Calculated properties

substrate-free ZrO2 film with a thickness of 6 cation layers, cut parallel to the (010) plane of the polar Pca21 crystal, polar axis: c, surface substitution: one O by 2 Cl, substitutions per face: 1, cell area: 27 Å² / r²SCAN+rVV10 (remark: the same calculation in HSE06 missed its lab check; the k-mesh can miss a band edge) / ionisation potential from the bulk valence band maximum averaged over the two faces: 8.91 eV
substrate-free HfO2 film with a thickness of 10 cation layers, cut parallel to the (110) plane of the polar Pca21 crystal, bulk P ∥ c, clean slab / one-shot HSE06 on r²SCAN+rVV10 orbitals and geometries (remark: not checked against measurements; the k-mesh can miss a band edge) / mean IE of the two faces: 6.60 eV / electron affinity referenced to the mean vacuum level of the two surfaces: 1.38 eV / calculated VBM–CBM gap (counting any surface states): 5.2 eV
unsupported (011) nanosheet comprising 7 cationic layers of antipolar Pbca-Hf0.5Zr0.5O2, indexed with a = 10.0 Å, b = 5.2 Å, c = 5.1 Å, alternating Hf/Zr layers, no adsorbates / one-shot HSE06 on r²SCAN+rVV10 orbitals and geometries (remark: not checked against measurements; the k-mesh can miss a band edge) / ionization energy of the surface with the higher vacuum level: 7.43 eV / ionization energy (IE) on the side with the lower vacuum energy: 7.40 eV / electron affinity referenced to the higher of the slab's two vacuum levels: 1.96 eV / EA (lower-vacuum-level face): 1.92 eV / calculated VBM–CBM gap (counting any surface states): 5.5 eV